First-principles data

1. clean W(110), reaction C2H5S* → C2H5* + S* at a full inhibitor layer of diethyl disulfide (bound by Et2S2 → 2 C2H5S*; 2.7 per nm²), 1.48 nm² supercell: rev-vdW-DF2//r2SCAN+rVV10 (remark: r2SCAN+rVV10 missed its lab check on layers' densities and losses; the products may lie far above their lowest places) E_rxn, adsorbed final state -0.71 eV
2. amorphous HfO2 with 6.7 OH per nm², reaction O-H* + Si3H8 → O-SiH2(SiH3)* + SiH4, 1.19 nm² cell: optB88-vdW//r2SCAN+rVV10 (remark: r2SCAN+rVV10 missed its lab check on barriers; one patch of a glass that a learned potential made) surface reaction barrier starting from the adsorbed state 1.25 eV, apparent activation energy relative to the separated reactants 0.37 eV
3. clean Ru(0001), reaction C3H8ClSi* → CH2* + C2H6ClSi* at a full inhibitor layer of chlorotrimethylsilane (bound by SiMe3Cl → SiC3H8Cl* + ½ H2; 2.5 per nm²), 1.57 nm² supercell: transition-state theory on r2SCAN+rVV10 (remark: this method missed its lab check on layers' densities and losses; some of the layer's molecules broke further as it was packed; with estimated vibrations) Arrhenius activation energy in the forward direction at 250 °C 0.02 eV, decadic logarithm of the prefactor k_0 (in s⁻¹) for the forward step at 250 °C 12.3, log10 of the forward rate coefficient in s⁻¹ at 250 °C 12.1, log10 of the forward turnover frequency in s⁻¹ at 250 °C, neglecting the reverse reaction 12.1
4. clean Mo(110), reaction [C4H9S]* + Si(NCO)4 → NCO* + [C4H9S]Si(NCO)3 at a full inhibitor layer of butanethiol (bound by BuSH → C4H9S* + ½ H2; 5.9 per nm²), less one molecule per cell,, supercell area 1.54 nm², p_gas = 10 Pa: transition-state theory on optB88-vdW//r2SCAN+rVV10 (remark: not checked against measurements; from a constrained structure, not a true saddle; the top may be a constrained point on the way into the layer; with estimated vibrations) common logarithm of the forward reaction rate coefficient (per second, from the adsorbed state) at 250 °C -5.3
5. clean Cu(111), reaction [C6H5O]* + HfCl4 → Cl* + [C6H5O]HfCl3 at a full inhibitor layer of phenol (bound by phenol → C6H5O* + ½ H2; 4.7 per nm²), supercell area 1.48 nm², p_gas = 10 Pa: transition-state theory on r2SCAN+rVV10 (remark: not checked against measurements; a lower path may exist; from a constrained structure, not a true saddle; the top may be a constrained point on the way into the layer; with estimated vibrations) log10 of the net rate per site in s⁻¹ at 150 °C, for this reaction in the absence of competing ones -7.2, log10 of the net rate per site in s⁻¹ at 250 °C, for this reaction in the absence of competing ones -5.7, log10 of the net rate per site in s⁻¹ at 350 °C, for this reaction in the absence of competing ones -4.7
6. clean TiN (100) facet, bis(ethylcyclopentadienyl)ruthenium adsorbed on a full inhibitor layer of butylsilane (bound by SiH3(nBu) → SiC4H11* + ½ H2; 5.6 per nm²), less one molecule per cell,, supercell area 1.78 nm², p_gas = 10 Pa: transition-state theory on r2SCAN+rVV10 (remark: not checked against measurements; with estimated vibrations) log10 of the fractional coverage of physisorbed or chemisorbed intact molecules in equilibrium with the gas at 250 °C, not counting reactions -9.2
7. α-cristobalite SiO2(101) surface with a single-silanol density of 4.9 nm⁻², reaction O-H* + Hf(MeCp)2Me(OMe) → O-Hf(MeCp)2Me* + MeOH (Hf(MeCp)2Me(OMe) = methoxo(methyl)bis(methylcyclopentadienyl)hafnium), supercell area 1.63 nm², p_gas = 10 Pa: transition-state theory on ωB97M-V//r2SCAN+rVV10 (remark: not checked against measurements) Arrhenius desorption energy E_des of the gaseous product, T = 250 °C 0.61 eV, decadic logarithm of the rate constant for release of the gaseous product from the surface in s⁻¹ at 250 °C 10.3
8. non-crystalline Al2O3 with an areal fluorine density of 7.2 atoms nm⁻², reaction [C5H15NSi]* + HfCl4 → [C5H15NSi]·HfCl4 at a full inhibitor layer of (dimethylamino)trimethylsilane (bound by SiMe3(NMe2) → SiMe3(NMe2)*; 0.9 per nm²), 1.11 nm² supercell: r2SCAN+rVV10 (remark: one patch of a glass that a learned potential made; the slab has a lower form) interatomic distance between the reacting hafnium and nitrogen atoms at the transition state 4.02 Å, interatomic distance between the reacting nitrogen and aluminum atoms at the transition state 4.07 Å